Computed values

With r2SCAN, we obtain for orthorhombic Ca5Al2P6 (Pbam) (at a temperature of 600 K) a 100 × F_cubic/F_harmonic at classical thermal displacements of 26, a four-phonon percentage of the total scattering rate of heat-carrying phonons of 10 and a tunnelling contribution as a percentage of thermal conductivity of 19.
Calculations on cubic ZnIn5S8 (F-43m) with r2SCAN yield an electrical resistivity at 300 K of 72 μΩ-cm.
With r²SCAN+rVV10, we obtain for triclinic C22H22MnN8O6S2 (P-1) (remark: without LO-TO splitting) a highest optical phonon frequency at Γ of 3329 cm^-1.
With r²SCAN+rVV10, we obtain for cristobalite-like GeSe2 (I-42d) an average linear CTE at 100 K of 9.4 ppm/K, an average linear CTE at 200 K of 11.1 ppm/K, an average linear CTE at 300 K of 11.6 ppm/K, an average linear CTE at 400 K of 11.8 ppm/K, an average linear CTE at 500 K of 11.9 ppm/K and an average linear CTE at 700 K of 11.9 ppm/K. Measurements on GeSe2 (amorphous) find a linear thermal expansion coefficient of 15.7 10⁻⁶/K.